| crystal | symmetry | case | method | result |
|---|---|---|---|---|
| SrCaBe2O4 | Pc | (100) surface | r²SCAN+rVV10 | surface energy σ 0.9 J/m2 |
| Na2Ni2Mo3O12 | P-1 | - | r²SCAN+U | theoretical density 4.05 g cm⁻³; E$_{hull}$ (compound itself excluded from the hull) 25 meV per atom |